Calculated properties

WC gives Al2BeSiN4 (space group I-42m, tetragonal) a calculated band gap Eg of 3.33 eV.
PBEsol+DMFT predicts that HfMoB4 (space group Immm) has a largest local d moment surviving at long times in the paramagnet of 0.069 μB, a max. instantaneous d moment of 1.722 μB and a QP mass enhancement of 1.069.